Computed values

## breaking of the Si-N bond by F⁻(aq) in silicon nitride modeled as the cluster Si(NH₂)₃-NH₂, 6 further explicit waters, etchant at 1 mol/L, associative path
ωB97M-V/SMD//B3LYP-D4 results
remark: this method missed its lab check
electronic energy of the product complex relative to the separated reactants: -94.0 kJ/mol

## the aqueous cleavage of the Si-O bond of Si(OH)F2-OSiH3 (a cluster model of SiO2) by H3PO4, 6 further explicit waters, etchant at 1 mol/L, associative path
ωB97M-V/SMD//B3LYP-D4 results
remark: this method missed its lab check
electronic energy of the product complex relative to the separated reactants: -35.6 kJ/mol

## the aqueous cleavage of the Ga-As bond of Ga(OH)2(H2O)-AsH2 (a cluster model of GaAs) by HF, 4 further explicit waters, etchant at 1 mol/L, a path on which the metal first binds the new group
ωB97M-V/SMD//B3LYP-D4 results
remark: this method missed its lab check; includes the metal's uptake of water; the metal may hold too few waters
electronic energy of the product complex relative to the separated reactants: -73.6 kJ/mol

## solution-phase oxidation of the Si-Si linkage of SiF₃-SiF₃ (a molecular cluster representing silicon) by HO₂⁻ in water, 3 further explicit waters, etchant at 1 mol/L, multistep oxidation
ωB97M-V/SMD//B3LYP-D4 results
remark: this method missed its lab check
electronic energy of the product complex relative to the separated reactants: -762.0 kJ/mol

## Si(CH₃)(OH)₂-OSiH₃ + H2O reaction (aqueous, H₃PO₄-assisted, Si-O cleavage, low-k OSG cluster model), 3 further explicit waters, etchant at 1 mol/L, associative path
ωB97M-V/SMD//B3LYP-D4 results
remark: this method missed its lab check; a structure keeps a stray imaginary mode
electronic energy of the product complex relative to the separated reactants: -30.8 kJ/mol

## Si-P bond breaking in the cluster Si(OH)₃-PH₂, modelling phosphorus-doped silicon, by HF₂⁻ in aqueous solution, 3 further explicit waters, etchant at 1 mol/L, associative path
ωB97M-V/SMD//B3LYP-D4 results
remark: this method missed its lab check
electronic energy of the product complex relative to the separated reactants: -145.9 kJ/mol